- Ba3Al4 (Immm): PBEsol (remark: without LO-TO splitting) highest optical phonon frequency at Γ 312 cm-1
- Mg2NH (Fd-3m): r2SCAN effective mass of electrons 0.41 mₑ
- CsPbI3 (Cmcm): PBEsol calculated bandgap 2.26 eV
- TiTaIr2 (P4/mmm), neutral Ir_Ti, 32-atom cell, chemical potentials of the pure elements: r2SCAN (remark: doubtful) defect formation energy 0.56 eV
- (100) MoP2 surface (Cmc2_1), 6.2 Å slab: PET-OMAD-S (machine-learned potential) E_surf 2.37 J/m^2
- WPt2Ni2 (C2/m): r2SCAN cell parameter a 8.320 angstrom, b-axis lattice constant 3.726 angstrom, unit cell dimension c 5.990 angstrom, D_calc 17.14 g/cc, mean distance to the closest neighbouring atom 2.591 angstrom, conventional unit cell angle β 133.8 deg
- BaCaIr2N2 (P-4m2), neutral Ir_i, 24-atom cell, chemical potentials of the pure elements: TM (remark: doubtful: it includes the strain energy of another functional's geometry) defect formation energy 3.46 eV
- Au2Bi3 (P63/mmc): MACE-MPA-0 (machine-learned potential) elastic tensor component C44 14.69 GPa, Poisson's ratio (Voigt–Reuss–Hill average) 0.421, polycrystalline P-wave velocity 2.492 km s⁻¹, transverse acoustic velocity v_T in polycrystalline form 0.921 km s⁻¹, Debye temperature (elastic) 102.5 K